Relaxed structures from a DFT study of the reaction O-ZnMe* + H2O → O-Zn(OH)* + CH4 (co-reactant's ligand exchange; following O-H* + ZnMe2 → O-ZnMe* + CH4; the grafted Zn is bonded to one O and one OH of the surface) on hydroxylated rutile SnO2(110), with 4.7 terminal OH and 4.7 bridging OH per nm²

They can include metastable forms and reference structures, such as a clean host or a free molecule. Learned potentials proposed many of the starting structures, and made any amorphous part.

A slab (H24O109Sn48Zn), relaxed in r2SCAN+rVV10 with the first 90 atoms held:
182
Lattice="11.7086 0 0 4.0184 10.9974 0 0 0 30" pbc="T T F"
H 0.828 0.143 6.003
H 3.453 1.976 6.006
H 6.062 3.806 6
H 8.692 5.643 6.003
H 11.317 7.475 6.007
H 13.927 9.304 6.001
O 2.922 1.295 6.444
O 5.537 3.125 6.444
O 8.164 4.962 6.444
O 10.786 6.794 6.445
O 13.402 8.622 6.445
O 4.319 10.459 6.444
H 6.565 1.755 6.693
H 9.187 3.588 6.692
H 11.807 5.422 6.694
H 2.718 7.256 6.695
H 5.341 9.089 6.694
H 7.963 10.921 6.693
O 7.095 1.01 7.107
O 9.716 2.843 7.107
O 12.337 4.676 7.109
O 3.249 6.51 7.108
O 5.871 8.343 7.108
O 8.492 10.176 7.108
O 9.669 0.12 8.24
O 12.29 1.953 8.241
O 3.202 3.786 8.242
O 5.824 5.618 8.24
O 8.445 7.452 8.241
O 11.066 9.284 8.242
Sn 2.659 1.777 8.392
Sn 5.279 3.61 8.392
Sn 7.901 5.443 8.391
Sn 10.522 7.275 8.392
Sn 13.143 9.109 8.392
Sn 4.056 10.942 8.392
Sn 8.5 1.793 8.464
Sn 11.122 3.626 8.466
Sn 2.034 5.459 8.466
Sn 4.655 7.292 8.465
Sn 7.277 9.125 8.466
Sn 9.898 10.958 8.466
O 4.719 1.633 8.638
O 7.339 3.466 8.635
O 9.961 5.299 8.638
O 12.582 7.132 8.638
O 3.494 8.965 8.635
O 6.116 10.798 8.637
O 7.262 0.776 9.745
O 9.883 2.609 9.745
O 12.504 4.442 9.746
O 3.417 6.274 9.746
O 6.038 8.107 9.745
O 8.659 9.94 9.746
O 11.658 0.071 10.449
O 2.571 1.904 10.45
O 5.192 3.738 10.449
O 7.813 5.57 10.449
O 10.434 7.403 10.45
O 13.056 9.236 10.45
Sn 1.314 0.911 11.747
O 5.114 1.058 11.712
Sn 3.936 2.744 11.747
O 7.735 2.891 11.712
Sn 6.556 4.577 11.747
O 10.356 4.724 11.713
Sn 9.178 6.41 11.747
O 12.977 6.557 11.713
Sn 11.799 8.243 11.747
O 3.89 8.39 11.713
Sn 14.42 10.076 11.748
O 6.511 10.223 11.714
Sn 7.173 0.904 11.802
Sn 9.794 2.737 11.802
Sn 12.415 4.57 11.802
Sn 3.328 6.403 11.802
Sn 5.949 8.236 11.802
Sn 8.57 10.069 11.802
O 9.226 0.759 11.857
O 11.847 2.592 11.857
O 2.76 4.425 11.858
O 5.381 6.258 11.858
O 8.002 8.091 11.858
O 10.623 9.924 11.857
O 2.657 1.782 13.054
O 5.278 3.615 13.054
O 7.899 5.448 13.054
O 10.52 7.28 13.054
O 13.141 9.114 13.054
O 4.054 10.947 13.054
O 7.119 0.971 13.85
O 9.745 2.809 13.847
O 12.363 4.641 13.846
O 3.28 6.469 13.843
O 5.904 8.306 13.846
O 8.529 10.139 13.852
O 9.644 0.164 15.042
O 12.264 1.997 15.044
O 5.797 5.665 15.047
O 8.421 7.496 15.046
Sn 11.696 0.017 15.099
Sn 2.606 1.848 15.101
Sn 5.228 3.683 15.096
O 3.173 3.827 15.052
Sn 7.852 5.517 15.099
Sn 13.707 5.51 15.147
Sn 4.622 7.345 15.144
Sn 10.474 7.349 15.101
Sn 7.249 9.178 15.148
Sn 13.095 9.187 15.109
O 11.039 9.33 15.063
Sn 5.84 0.012 15.172
O 4.664 1.697 15.184
Sn 8.466 1.844 15.151
O 7.288 3.532 15.188
Sn 11.087 3.677 15.156
O 9.91 5.364 15.187
O 12.532 7.2 15.19
O 3.445 9.027 15.179
O 6.066 10.858 15.189
O 9.833 2.681 16.449
O 12.45 4.528 16.449
O 3.36 6.358 16.439
O 5.986 8.198 16.446
O 7.214 0.849 16.451
O 8.58 10.022 16.476
O 11.628 0.124 17.148
O 5.143 3.797 17.145
O 2.519 1.941 17.162
O 7.766 5.652 17.154
O 10.392 7.473 17.158
O 13.036 9.309 17.172
O 5.062 1.115 18.23
O 7.694 2.95 18.252
O 10.304 4.786 18.265
O 12.937 6.625 18.282
O 3.857 8.445 18.291
Sn 3.903 2.786 18.425
Sn 6.532 4.608 18.422
Sn 9.153 6.456 18.441
Sn 11.776 8.3 18.433
Sn 1.258 0.965 18.451
Sn 7.122 0.977 18.507
Sn 9.749 2.802 18.509
Sn 12.363 4.65 18.508
Sn 3.281 6.465 18.488
Sn 5.912 8.258 18.489
Sn 14.416 10.137 18.474
O 6.446 10.251 18.454
O 11.824 2.655 18.641
O 2.733 4.464 18.642
O 5.352 6.265 18.598
Sn 8.527 10.14 18.552
O 9.191 0.8 18.653
O 7.982 8.13 18.678
O 10.603 9.962 18.65
O 2.689 1.764 19.801
O 5.311 3.569 19.781
O 7.926 5.405 19.787
O 10.56 7.247 19.792
O 13.178 9.072 19.812
O 4.056 10.975 19.791
H 3.265 1.048 20.213
H 5.846 2.818 20.191
H 8.453 4.664 20.208
H 11.09 6.504 20.21
H 13.698 8.329 20.223
O 6.838 1.461 20.448
O 9.492 3.286 20.457
O 12.107 5.12 20.459
O 3.1 6.93 20.46
O 5.612 8.355 20.52
O 8.415 10.773 20.47
H 4.912 7.711 20.744
H 6.227 0.811 20.835
H 8.968 2.605 20.903
H 11.559 4.446 20.887
H 2.622 6.235 20.933
Zn 5.178 10.176 21.097
H 7.927 10.285 21.157
O 6.315 10.598 22.428
H 2.229 0.505 22.744

A slab (H24O109Sn48Zn), relaxed in r2SCAN+rVV10 with the first 90 atoms held:
182
Lattice="11.7086 0 0 4.0184 10.9974 0 0 0 30" pbc="T T F"
H 0.828 0.143 6.003
H 3.453 1.976 6.006
H 6.062 3.806 6
H 8.692 5.643 6.003
H 11.317 7.475 6.007
H 13.927 9.304 6.001
O 2.922 1.295 6.444
O 5.537 3.125 6.444
O 8.164 4.962 6.444
O 10.786 6.794 6.445
O 13.402 8.622 6.445
O 4.319 10.459 6.444
H 6.565 1.755 6.693
H 9.187 3.588 6.692
H 11.807 5.422 6.694
H 2.718 7.256 6.695
H 5.341 9.089 6.694
H 7.963 10.921 6.693
O 7.095 1.01 7.107
O 9.716 2.843 7.107
O 12.337 4.676 7.109
O 3.249 6.51 7.108
O 5.871 8.343 7.108
O 8.492 10.176 7.108
O 9.669 0.12 8.24
O 12.29 1.953 8.241
O 3.202 3.786 8.242
O 5.824 5.618 8.24
O 8.445 7.452 8.241
O 11.066 9.284 8.242
Sn 2.659 1.777 8.392
Sn 5.279 3.61 8.392
Sn 7.901 5.443 8.391
Sn 10.522 7.275 8.392
Sn 13.143 9.109 8.392
Sn 4.056 10.942 8.392
Sn 8.5 1.793 8.464
Sn 11.122 3.626 8.466
Sn 2.034 5.459 8.466
Sn 4.655 7.292 8.465
Sn 7.277 9.125 8.466
Sn 9.898 10.958 8.466
O 4.719 1.633 8.638
O 7.339 3.466 8.635
O 9.961 5.299 8.638
O 12.582 7.132 8.638
O 3.494 8.965 8.635
O 6.116 10.798 8.637
O 7.262 0.776 9.745
O 9.883 2.609 9.745
O 12.504 4.442 9.746
O 3.417 6.274 9.746
O 6.038 8.107 9.745
O 8.659 9.94 9.746
O 11.658 0.071 10.449
O 2.571 1.904 10.45
O 5.192 3.738 10.449
O 7.813 5.57 10.449
O 10.434 7.403 10.45
O 13.056 9.236 10.45
Sn 1.314 0.911 11.747
O 5.114 1.058 11.712
Sn 3.936 2.744 11.747
O 7.735 2.891 11.712
Sn 6.556 4.577 11.747
O 10.356 4.724 11.713
Sn 9.178 6.41 11.747
O 12.977 6.557 11.713
Sn 11.799 8.243 11.747
O 3.89 8.39 11.713
Sn 14.42 10.076 11.748
O 6.511 10.223 11.714
Sn 7.173 0.904 11.802
Sn 9.794 2.737 11.802
Sn 12.415 4.57 11.802
Sn 3.328 6.403 11.802
Sn 5.949 8.236 11.802
Sn 8.57 10.069 11.802
O 9.226 0.759 11.857
O 11.847 2.592 11.857
O 2.76 4.425 11.858
O 5.381 6.258 11.858
O 8.002 8.091 11.858
O 10.623 9.924 11.857
O 2.657 1.782 13.054
O 5.278 3.615 13.054
O 7.899 5.448 13.054
O 10.52 7.28 13.054
O 13.141 9.114 13.054
O 4.054 10.947 13.054
O 7.122 0.976 13.848
O 9.744 2.809 13.847
O 12.366 4.643 13.848
O 3.279 6.469 13.848
O 5.901 8.304 13.845
O 8.526 10.138 13.847
O 9.641 0.165 15.042
O 12.264 1.998 15.041
O 5.796 5.663 15.046
O 8.419 7.496 15.046
Sn 11.696 0.019 15.098
Sn 2.605 1.849 15.106
Sn 5.228 3.683 15.1
O 3.174 3.829 15.055
Sn 7.85 5.517 15.099
Sn 4.62 7.343 15.148
Sn 10.474 7.35 15.1
Sn 7.245 9.177 15.146
Sn 13.095 9.185 15.103
O 11.04 9.33 15.053
Sn 5.844 0.013 15.157
O 4.664 1.697 15.189
Sn 8.466 1.845 15.155
O 7.287 3.531 15.189
Sn 11.088 3.678 15.154
O 9.909 5.364 15.19
Sn 13.709 5.512 15.158
O 12.532 7.199 15.188
O 3.445 9.028 15.183
O 6.066 10.86 15.185
O 5.985 8.187 16.444
O 7.204 0.855 16.45
O 9.832 2.684 16.451
O 12.451 4.521 16.451
O 3.366 6.36 16.457
O 8.595 10.022 16.455
O 11.619 0.133 17.143
O 2.514 1.951 17.17
O 5.138 3.804 17.155
O 7.76 5.646 17.154
O 10.393 7.474 17.154
O 13.029 9.303 17.162
O 5.056 1.115 18.269
O 7.686 2.954 18.261
O 10.304 4.784 18.265
O 12.931 6.62 18.265
O 3.866 8.453 18.318
O 6.456 10.263 18.343
Sn 3.894 2.787 18.436
Sn 6.526 4.617 18.431
Sn 9.153 6.453 18.431
Sn 11.775 8.295 18.434
Sn 14.4 10.14 18.448
Sn 1.259 0.948 18.462
Sn 7.118 0.979 18.508
Sn 9.748 2.803 18.511
Sn 12.365 4.645 18.509
Sn 3.281 6.473 18.517
Sn 5.913 8.29 18.49
Sn 8.527 10.135 18.514
O 9.184 0.803 18.642
O 7.987 8.126 18.646
O 10.604 9.964 18.646
O 11.824 2.647 18.651
O 2.734 4.464 18.657
O 5.361 6.29 18.661
O 2.683 1.741 19.812
O 5.305 3.573 19.791
O 7.927 5.412 19.793
O 10.552 7.247 19.79
O 13.18 9.071 19.801
O 4.041 10.952 19.77
H 3.217 1.01 20.232
H 5.835 2.828 20.206
H 8.456 4.667 20.208
H 11.082 6.504 20.209
H 13.701 8.314 20.207
O 6.86 1.459 20.456
O 9.481 3.285 20.458
O 12.11 5.133 20.456
O 3.012 6.945 20.464
O 5.784 8.546 20.531
O 8.328 10.626 20.47
H 6.312 0.785 20.885
H 8.943 2.609 20.894
H 11.591 4.452 20.906
H 2.473 6.269 20.902
H 5.561 7.714 20.971
H 7.957 9.897 20.983
Zn 4.604 9.972 21.277
O 4.556 9.845 23.055
H 3.967 10.48 23.47

A slab (H24O109Sn48Zn), relaxed in r2SCAN+rVV10 with the first 90 atoms held:
182
Lattice="11.7086 0 0 4.0184 10.9974 0 0 0 30" pbc="T T F"
H 0.828 0.143 6.003
H 3.453 1.976 6.006
H 6.062 3.806 6
H 8.692 5.643 6.003
H 11.317 7.475 6.007
H 13.927 9.304 6.001
O 2.922 1.295 6.444
O 5.537 3.125 6.444
O 8.164 4.962 6.444
O 10.786 6.794 6.445
O 13.402 8.622 6.445
O 4.319 10.459 6.444
H 6.565 1.755 6.693
H 9.187 3.588 6.692
H 11.807 5.422 6.694
H 2.718 7.256 6.695
H 5.341 9.089 6.694
H 7.963 10.921 6.693
O 7.095 1.01 7.107
O 9.716 2.843 7.107
O 12.337 4.676 7.109
O 3.249 6.51 7.108
O 5.871 8.343 7.108
O 8.492 10.176 7.108
O 9.669 0.12 8.24
O 12.29 1.953 8.241
O 3.202 3.786 8.242
O 5.824 5.618 8.24
O 8.445 7.452 8.241
O 11.066 9.284 8.242
Sn 2.659 1.777 8.392
Sn 5.279 3.61 8.392
Sn 7.901 5.443 8.391
Sn 10.522 7.275 8.392
Sn 13.143 9.109 8.392
Sn 4.056 10.942 8.392
Sn 8.5 1.793 8.464
Sn 11.122 3.626 8.466
Sn 2.034 5.459 8.466
Sn 4.655 7.292 8.465
Sn 7.277 9.125 8.466
Sn 9.898 10.958 8.466
O 4.719 1.633 8.638
O 7.339 3.466 8.635
O 9.961 5.299 8.638
O 12.582 7.132 8.638
O 3.494 8.965 8.635
O 6.116 10.798 8.637
O 7.262 0.776 9.745
O 9.883 2.609 9.745
O 12.504 4.442 9.746
O 3.417 6.274 9.746
O 6.038 8.107 9.745
O 8.659 9.94 9.746
O 11.658 0.071 10.449
O 2.571 1.904 10.45
O 5.192 3.738 10.449
O 7.813 5.57 10.449
O 10.434 7.403 10.45
O 13.056 9.236 10.45
Sn 1.314 0.911 11.747
O 5.114 1.058 11.712
Sn 3.936 2.744 11.747
O 7.735 2.891 11.712
Sn 6.556 4.577 11.747
O 10.356 4.724 11.713
Sn 9.178 6.41 11.747
O 12.977 6.557 11.713
Sn 11.799 8.243 11.747
O 3.89 8.39 11.713
Sn 14.42 10.076 11.748
O 6.511 10.223 11.714
Sn 7.173 0.904 11.802
Sn 9.794 2.737 11.802
Sn 12.415 4.57 11.802
Sn 3.328 6.403 11.802
Sn 5.949 8.236 11.802
Sn 8.57 10.069 11.802
O 9.226 0.759 11.857
O 11.847 2.592 11.857
O 2.76 4.425 11.858
O 5.381 6.258 11.858
O 8.002 8.091 11.858
O 10.623 9.924 11.857
O 2.657 1.782 13.054
O 5.278 3.615 13.054
O 7.899 5.448 13.054
O 10.52 7.28 13.054
O 13.141 9.114 13.054
O 4.054 10.947 13.054
O 9.74 2.812 13.847
O 12.361 4.645 13.847
O 3.277 6.468 13.841
O 5.907 8.293 13.841
O 8.537 10.13 13.848
O 7.126 0.969 13.851
O 9.641 0.166 15.041
O 12.264 1.999 15.042
O 3.174 3.83 15.039
Sn 11.697 0.019 15.099
Sn 2.61 1.846 15.095
Sn 5.222 3.675 15.112
Sn 7.85 5.512 15.096
Sn 13.708 5.509 15.149
O 5.791 5.657 15.064
Sn 4.616 7.34 15.136
Sn 10.48 7.349 15.101
O 8.423 7.496 15.057
Sn 7.25 9.177 15.131
Sn 13.103 9.189 15.123
O 11.045 9.332 15.072
Sn 5.847 0.013 15.16
O 4.67 1.689 15.169
Sn 8.463 1.842 15.156
O 7.281 3.526 15.192
Sn 11.087 3.677 15.156
O 9.909 5.366 15.19
O 12.537 7.203 15.194
O 3.45 9.026 15.172
O 6.069 10.852 15.171
O 9.819 2.69 16.446
O 3.356 6.367 16.442
O 5.985 8.2 16.427
O 7.199 0.849 16.467
O 12.449 4.535 16.451
O 8.58 10.036 16.465
O 11.638 0.126 17.137
O 2.552 1.928 17.128
O 7.76 5.625 17.146
O 5.124 3.736 17.177
O 10.411 7.483 17.157
O 13.071 9.322 17.197
O 7.682 2.933 18.267
O 10.301 4.793 18.256
O 12.939 6.631 18.304
O 3.887 8.434 18.311
Sn 1.251 1.022 18.43
O 5.065 1.078 18.381
Sn 6.518 4.586 18.416
Sn 9.159 6.444 18.412
Sn 11.8 8.307 18.436
Sn 7.139 0.958 18.528
Sn 3.861 2.755 18.507
Sn 9.737 2.81 18.503
Sn 12.365 4.655 18.512
Sn 3.282 6.467 18.498
Sn 5.926 8.216 18.454
Sn 8.53 10.118 18.52
O 6.459 10.237 18.48
Sn 14.479 10.152 18.532
O 11.783 2.683 18.601
O 2.731 4.488 18.649
O 5.352 6.247 18.589
O 7.99 8.1 18.602
O 9.211 0.799 18.665
O 10.601 9.951 18.711
O 2.597 1.808 19.748
O 5.31 3.578 19.816
O 7.921 5.405 19.772
O 10.548 7.26 19.791
O 13.195 9.08 19.83
O 4.182 10.942 19.791
H 5.838 2.847 20.239
H 8.45 4.67 20.197
H 11.073 6.512 20.206
H 13.715 8.34 20.245
O 6.948 1.469 20.485
O 9.486 3.284 20.461
O 12.062 5.106 20.465
O 3.132 6.97 20.468
O 5.781 8.36 20.526
O 8.165 10.207 20.567
Zn 6.064 10.262 20.699
H 11.463 4.447 20.846
H 4.934 7.955 20.788
H 8.913 2.617 20.868
H 6.482 0.785 20.98
H 2.7 6.269 20.974
H 8.519 9.414 20.99
H 2.292 1.432 21.178
O 1.955 0.806 21.929
H 1.026 1.045 22.04

A slab (H24O109Sn48Zn), relaxed in r2SCAN+rVV10 with the first 90 atoms held:
182
Lattice="11.7086 0 0 4.0184 10.9974 0 0 0 30" pbc="T T F"
H 0.828 0.143 6.003
H 3.453 1.976 6.006
H 6.062 3.806 6
H 8.692 5.643 6.003
H 11.317 7.475 6.007
H 13.927 9.304 6.001
O 2.922 1.295 6.444
O 5.537 3.125 6.444
O 8.164 4.962 6.444
O 10.786 6.794 6.445
O 13.402 8.622 6.445
O 4.319 10.459 6.444
H 6.565 1.755 6.693
H 9.187 3.588 6.692
H 11.807 5.422 6.694
H 2.718 7.256 6.695
H 5.341 9.089 6.694
H 7.963 10.921 6.693
O 7.095 1.01 7.107
O 9.716 2.843 7.107
O 12.337 4.676 7.109
O 3.249 6.51 7.108
O 5.871 8.343 7.108
O 8.492 10.176 7.108
O 9.669 0.12 8.24
O 12.29 1.953 8.241
O 3.202 3.786 8.242
O 5.824 5.618 8.24
O 8.445 7.452 8.241
O 11.066 9.284 8.242
Sn 2.659 1.777 8.392
Sn 5.279 3.61 8.392
Sn 7.901 5.443 8.391
Sn 10.522 7.275 8.392
Sn 13.143 9.109 8.392
Sn 4.056 10.942 8.392
Sn 8.5 1.793 8.464
Sn 11.122 3.626 8.466
Sn 2.034 5.459 8.466
Sn 4.655 7.292 8.465
Sn 7.277 9.125 8.466
Sn 9.898 10.958 8.466
O 4.719 1.633 8.638
O 7.339 3.466 8.635
O 9.961 5.299 8.638
O 12.582 7.132 8.638
O 3.494 8.965 8.635
O 6.116 10.798 8.637
O 7.262 0.776 9.745
O 9.883 2.609 9.745
O 12.504 4.442 9.746
O 3.417 6.274 9.746
O 6.038 8.107 9.745
O 8.659 9.94 9.746
O 11.658 0.071 10.449
O 2.571 1.904 10.45
O 5.192 3.738 10.449
O 7.813 5.57 10.449
O 10.434 7.403 10.45
O 13.056 9.236 10.45
Sn 1.314 0.911 11.747
O 5.114 1.058 11.712
Sn 3.936 2.744 11.747
O 7.735 2.891 11.712
Sn 6.556 4.577 11.747
O 10.356 4.724 11.713
Sn 9.178 6.41 11.747
O 12.977 6.557 11.713
Sn 11.799 8.243 11.747
O 3.89 8.39 11.713
Sn 14.42 10.076 11.748
O 6.511 10.223 11.714
Sn 7.173 0.904 11.802
Sn 9.794 2.737 11.802
Sn 12.415 4.57 11.802
Sn 3.328 6.403 11.802
Sn 5.949 8.236 11.802
Sn 8.57 10.069 11.802
O 9.226 0.759 11.857
O 11.847 2.592 11.857
O 2.76 4.425 11.858
O 5.381 6.258 11.858
O 8.002 8.091 11.858
O 10.623 9.924 11.857
O 2.657 1.782 13.054
O 5.278 3.615 13.054
O 7.899 5.448 13.054
O 10.52 7.28 13.054
O 13.141 9.114 13.054
O 4.054 10.947 13.054
O 7.127 0.958 13.85
O 9.744 2.807 13.845
O 12.364 4.641 13.846
O 3.28 6.469 13.842
O 5.912 8.291 13.844
O 8.54 10.126 13.852
O 12.265 1.997 15.046
O 3.175 3.829 15.045
Sn 11.704 0.018 15.104
O 9.649 0.165 15.059
Sn 2.612 1.844 15.098
Sn 8.463 1.842 15.149
Sn 5.223 3.673 15.112
Sn 7.85 5.51 15.096
Sn 13.709 5.508 15.148
O 5.792 5.658 15.069
Sn 4.622 7.343 15.139
Sn 10.478 7.343 15.098
O 8.422 7.493 15.058
Sn 7.252 9.175 15.138
Sn 13.103 9.185 15.107
O 11.043 9.327 15.08
Sn 5.843 0.008 15.171
O 4.671 1.688 15.164
O 7.282 3.527 15.184
Sn 11.089 3.675 15.156
O 9.909 5.361 15.182
O 12.537 7.2 15.184
O 3.454 9.028 15.17
O 6.071 10.851 15.164
O 9.819 2.689 16.441
O 12.449 4.536 16.449
O 3.356 6.377 16.44
O 5.98 8.217 16.445
O 7.194 0.864 16.455
O 8.559 10.04 16.484
O 2.558 1.904 17.134
O 7.762 5.62 17.147
O 11.683 0.105 17.158
O 5.127 3.733 17.176
O 10.407 7.455 17.151
O 13.083 9.289 17.168
O 7.686 2.93 18.261
O 10.308 4.785 18.262
O 12.943 6.624 18.299
O 3.893 8.446 18.336
O 5.056 1.073 18.374
Sn 6.521 4.579 18.415
Sn 9.16 6.43 18.418
Sn 11.798 8.291 18.411
Sn 1.275 1.02 18.469
Sn 7.135 0.956 18.513
Sn 3.863 2.752 18.508
Sn 9.74 2.804 18.5
Sn 12.373 4.642 18.513
Sn 3.284 6.467 18.49
Sn 5.94 8.211 18.478
Sn 14.445 10.146 18.477
O 9.206 0.794 18.624
O 11.787 2.671 18.588
O 2.739 4.49 18.628
O 5.355 6.244 18.586
O 7.991 8.089 18.623
O 10.638 9.945 18.584
Sn 8.549 10.106 18.556
O 6.464 10.222 18.639
O 0.038 0.003 19.806
O 2.586 1.85 19.767
O 5.319 3.569 19.815
O 7.922 5.393 19.775
O 10.547 7.266 19.789
O 13.187 9.079 19.806
H 5.846 2.833 20.233
H 8.448 4.652 20.198
H 11.074 6.522 20.209
H 13.704 8.346 20.229
O 6.929 1.416 20.473
O 9.479 3.277 20.452
O 12.09 5.123 20.459
O 3.14 6.938 20.47
O 5.671 8.267 20.567
O 8.693 10.162 20.596
H 4.886 7.711 20.759
Zn 5.41 10.129 20.82
H 6.397 0.725 20.894
H 8.941 2.594 20.88
H 11.548 4.442 20.882
H 9.057 9.322 20.901
H 2.688 6.236 20.957
H 2.656 1.052 21.106
H 7.525 10.801 21.488
O 2.641 0.253 21.743
